## Be4Te3Se (P-4m2)
r²SCAN results
ΔHf: -0.56 eV/atom

## Nb7RuLi24O32 (R3m)
PBE0 results
ΔHf: -2.42 eV/atom

## WAg8Ge7Si8P24 (Cm)
r2SCANh results
ΔHf: -0.06 eV/atom

## Al3Zr5N (P6_3/mcm)
r²SCAN results
ΔHf: -0.80 eV/atom

## Zn2Ca2As3 (C2/m)
r²SCAN results
ΔHf: -0.94 eV/atom

## AuCu3-type ScIn3 (Pm-3m)
r²SCAN results
ΔHf: -0.40 eV/atom

## ZrSiO4 (I41/amd)
r²SCAN results
ΔHf: -3.43 eV/atom
observed: formation enthalpy -2033.4 kJ/mol (zircon, 298 K)

## Ta3Os2 (Cmm2)
r²SCAN results
ΔHf: -0.37 eV/atom

## Ga2SbP (I-42d)
r²SCAN results
ΔHf: -0.34 eV/atom

## zinc-blende cobalt(II) oxide (F-43m)
r²SCAN results
ΔHf: -1.12 eV/atom
observed: CoO (cubic, Fm-3m): formation enthalpy -239.3 kJ/mol (298 K)

## CdCsP (P6_3/mmc)
r²SCAN results
ΔHf: -0.46 eV/atom

## CuZrSiAs (P4/nmm)
r²SCAN results
ΔHf: -0.68 eV/atom

## NbPdGe (Pnma)
r²SCAN results
ΔHf: -0.53 eV/atom

## Ba3Ta4O12 (Im-3m)
r²SCAN results
ΔHf: -3.21 eV/atom

## Ba2SrUO6 (P21/c)
r2SCAN+rVV10 results
ΔHf: -3.39 eV/atom
observed: Ba2SrUO6 (perovskite type): formation enthalpy -3257.3 kJ/mol (298.15 K, solution calorimetry)

## Au15Ag40Pt (P1)
r²SCAN results
ΔHf: -0.05 eV/atom

## Sc4As3Se (Cmmm)
r²SCAN results
ΔHf: -1.70 eV/atom

## HfMnGe (P-62m)
r²SCAN results
ΔHf: -0.64 eV/atom

## SnHgAg2Se3S (Cm)
r2SCAN+rVV10 results
ΔHf: -0.27 eV/atom

## BeTi (Pm-3m)
r2SCAN+rVV10 results
ΔHf: -0.16 eV/atom

## Cu12RhO16P3 (P1)
r²SCAN results
ΔHf: -1.07 eV/atom

## anhydrite II (calcium sulfate)
r²SCAN results
ΔHf: -2.39 eV/atom
observed: formation enthalpy -1432.7 kJ/mol, or -2.4748 eV/atom (298 K)

## AlY2H2 (Cmcm)
r²SCAN results
ΔHf: -0.54 eV/atom

## Zn2RhCa (Cmcm)
r²SCAN results
ΔHf: -0.44 eV/atom

## V3TiC (Pnma)
r²SCAN results
ΔHf: -0.34 eV/atom

## Rb2Cd2TeO6 (C2/m)
r²SCAN results
ΔHf: -1.47 eV/atom

## SnRhCuS4 (Imma)
r2SCAN+rVV10 results
ΔHf: -0.60 eV/atom

## SnCu6Ge (Pmm2)
r²SCAN results
ΔHf: 0.04 eV/atom

## Cu4Zr3Ge6 (I4/mmm)
r²SCAN results
ΔHf: -0.45 eV/atom

## Cu2Ti (Cmcm)
r²SCAN results
ΔHf: -0.13 eV/atom

## antiperovskite Sr3SbN (Pm-3m)
r²SCAN results
ΔHf: -1.13 eV/atom

## Ag2O3 (silver(III) oxide) (Fdd2)
r2SCANh results
ΔHf: 0.07 eV/atom
observed: formation enthalpy 0.0703 eV/atom (298 K)